When Al3CrNd2 (space group P6_3/mmc, No. 194) is calculated with PBE, the atomic volume is 22.9 A^3/atom.